Calculated properties

HfVPtS6 in P3m1 | r²SCAN+rVV10 | largest spin moment on one atom: 1.314 μB
LiSrCuF6 in P312, under uniaxial strain of +2.25% in the [1-100] direction, other dimensions fixed | DFT (r2SCAN) | largest spin moment on one atom: 1.236 μB | energy relative to the unstrained cell: 1.938 meV/atom | uniaxial stress, positive in tension: 2.071 GPa
CaOsRuO6 in P312, in the SrOsRuO6 lattice | TASK (remark: doubtful) | largest spin moment on one atom: 2.019 μB
VSi2I6 in C2/m | PBEsol+SOC | largest spin moment on one atom: 2.586 μB | largest orbital moment on one atom, in size: 0.042 μB
CuSiO3 in Pmma, +1.5% uniaxial strain along [010] | rev-vdW-DF2+U (remark: not the ground state) | largest spin moment on one atom: 0.726 μB
CsFeF6 in R-3m | r²SCAN+SOC | largest spin moment on one atom: 2.480 μB | largest orbital moment on one atom, in size: 0.002 μB
Ba3CaFe2O9 in P-3m1 | DFT (LDA) | largest spin moment on one atom: 2.117 μB
Cs2MoOBr5 in I4mm, -3% biaxial strain in the (001) plane | N12-SX | largest spin moment on one atom: 0.858 μB